transition-state theory on optB88-vdW//r²SCAN+rVV10 run on a-SiO2 with an OH site density of 4.1 sites/nm², reaction O-H* + MoCl5 → O-MoCl4* + HCl at a full inhibitor layer of (dimethylamino)dimethyl(3,3,3-trifluoropropyl)silane (bound by SiMe2(C2H4CF3)(NMe2) + H* → SiC5H10F3* + C2H7N; 2.1 per nm²), 1.45 nm² surface unit cell, gas-phase pressure of 10 Pa (remark: not checked against measurements; an unconfirmed saddle; one patch of a glass that a learned potential made; the slab has a lower form; with estimated vibrations) finished: log10 of the net rate per site in s⁻¹ at 250 °C, ignoring competing reactions = -4.4, log10 of the net rate per site in s⁻¹ at 400 °C, ignoring competing reactions = -3.6, log10 of the net rate per site in s⁻¹ at 550 °C, ignoring competing reactions = -3.0
transition-state theory on optB88-vdW//r²SCAN+rVV10 run on amorphous HfO2 with 6.7 OH per nm², reaction O-H* + InCp → O-In* + CpH (InCp = (cyclopentadienyl)indium) at a full inhibitor layer of (dimethylamino)trimethylsilane (bound by SiMe3(NMe2) + H* → SiC3H9* + C2H7N; 2.5 per nm²), 1.19 nm² cell, gas at 10 Pa (remark: not checked against measurements; one patch of a glass that a learned potential made; with estimated vibrations) finished: log10 of the net rate per site in s⁻¹ at 150 °C, ignoring competing reactions = -2.9, log10 of the net rate per site in s⁻¹ at 250 °C, ignoring competing reactions = -2.3, log10 of the net rate per site in s⁻¹ at 350 °C, ignoring competing reactions = -1.8
transition-state theory on rev-vdW-DF2//r²SCAN+rVV10 run on clean (111) surface of copper, reaction Hf(OiPr)4 → C12H27HfO4* + H* (by C-H scission; Hf(OiPr)4 = tetraisopropoxohafnium) at a full inhibitor layer of aniline (bound by aniline → C6H6N* + ½ H2; 5.4 per nm²), less one molecule per cell,, 1.48 nm² surface unit cell, gas-phase pressure of 10 Pa (remark: not checked against measurements; assumes that the H is carried off; with estimated vibrations) finished: log10 of the net rate per site in s⁻¹ at 150 °C, ignoring competing reactions = -16.0, log10 of the net rate per site in s⁻¹ at 250 °C, ignoring competing reactions = -13.7, log10 of the net rate per site in s⁻¹ at 350 °C, ignoring competing reactions = -12.0
transition-state theory on r²SCAN+rVV10 run on clean (110) surface of tungsten, reaction Mo(MeCp)(CO)2(NO) → O* + C8H7MoNO2* (Mo(MeCp)(CO)2(NO) = dicarbonyl(methylcyclopentadienyl)(nitrosyl)molybdenum) at a full inhibitor layer of aniline (bound by aniline → C6H6N* + ½ H2; 2.7 per nm²), less one molecule per cell,, 1.48 nm² surface unit cell, gas-phase pressure of 10 Pa (remark: not checked against measurements; an upper limit; with estimated vibrations) finished: log10 of the net rate per site in s⁻¹ at 150 °C, ignoring competing reactions = 4.2, log10 of the net rate per site in s⁻¹ at 250 °C, ignoring competing reactions = 4.2, log10 of the net rate per site in s⁻¹ at 350 °C, ignoring competing reactions = 4.1
transition-state theory on rev-vdW-DF2//r²SCAN+rVV10 run on clean TiN(100) surface, reaction [C6H9]* + RuO4 → [C6H9]O2RuO2* at a full inhibitor layer of 1-hexyne (bound by BuCCH → C6H9* + ½ H2; 5.6 per nm²), less one molecule per cell,, 1.78 nm² surface unit cell, gas-phase pressure of 10 Pa (remark: not checked against measurements; an unconfirmed saddle; its electronic state is in doubt; other bonds change too; the adsorbed precursor is ionized, so this holds only at about one per cell; with estimated vibrations) finished: log10 of the net rate per site in s⁻¹ at 150 °C, ignoring competing reactions = 4.3, log10 of the net rate per site in s⁻¹ at 250 °C, ignoring competing reactions = 4.3, log10 of the net rate per site in s⁻¹ at 350 °C, ignoring competing reactions = 4.2